Computed values

compound & space group & case & theory & remark & Seebeck coefficient at 300 K (doping 1e+18 per cm³) [μV/K] & Seebeck coefficient at 300 K (doping 1e+19 per cm³) [μV/K] & Seebeck coefficient at 300 K (doping 1e+20 per cm³) [μV/K] & Seebeck coefficient at 300 K (doping 1e+21 per cm³) [μV/K] \\
\hline
tetragonal AgCNH$_2$S$_2$ & I$\bar{4}$2d & free carriers (electrons) & r2SCAN+SOC & - & -514 & -318 & -140 & -32 \\
tetragonal ZnCaAsF & P4/nmm & p-type conduction & HSE06+SOC & - & 566 & 372 & 211 & 64 \\
trigonal lithium borofluoride & P3$_1$21 & free carriers (electrons) & HSE06+SOC & - & -449 & -255 & -93 & -21 \\
triclinic Ta$_2$Mg$_2$O$_7$ & P$\bar{1}$ & free carriers (electrons) & r2SCAN+SOC & - & -615 & -418 & -235 & -106 \\
cubic InCu$_4$Dy & F$\bar{4}$3m & p-type conduction & r2SCAN+SOC & The undoped crystal's own electrons and holes change the coefficient by 10 μV/K or more up to 10²¹ per cm³ at 300 K, up to 10²¹ at 600 K and up to 10²¹ at 900 K, and the second set's often at heavier doping and lower temperature too. Those values hang on the overlap, and on giving electrons and holes the same relaxation time. r2SCAN can close a real gap. In the DFT code and without spin-orbit coupling, HSE06 gives these bands no gap & 15 & 17 & 31 & 48 \\
tetragonal Sc$_2$Ba$_3$O$_5$S & P4/mmm & p-type conduction & r2SCAN+SOC & - & 577 & 380 & 195 & 76 \\
monoclinic Hf$_4$Ca$_3$SrO$_{12}$ & Pm & p-type conduction & r2SCAN+SOC & - & 649 & 452 & 268 & 124 \\
monoclinic digallium pentatelluride & Cc & free carriers (electrons) & r2SCAN+SOC & The undoped crystal's own electrons and holes change the coefficient by 10 μV/K or more up to 10¹⁹ per cm³ at 900 K, and the second set's often at heavier doping and lower temperature too. Those values hang on the gap, and on giving electrons and holes the same relaxation time. r2SCAN usually makes a gap too narrow. HSE06 gives these bands a gap of 1.11 eV & -545 & -349 & -164 & -16 \\
rock-salt ZrC & Fm-3m & electrons & HSE06+SOC & - & -9 & -9 & -9 & -8 \\
MgBeTe2 & P-4m2 & holes & HSE06+SOC & - & 395 & 214 & 106 & 41 \\
Sb2Se3 & R-3c & electrons & r2SCAN+SOC & The undoped crystal's own electrons and holes change the coefficient by 10 μV/K or more up to 10¹⁹ per cm³ at 300 K, up to 10²⁰ at 600 K and up to 10²⁰ at 900 K, and the second set's often at heavier doping and lower temperature too. Those values hang on the gap, and on giving electrons and holes the same relaxation time. r2SCAN usually makes a gap too narrow. HSE06 gives these bands a gap of 0.30 eV & -135 & -279 & -140 & -44 \\
CdGa4P4S & R3m & electrons & HSE06+SOC & - & -555 & -358 & -174 & -41 \\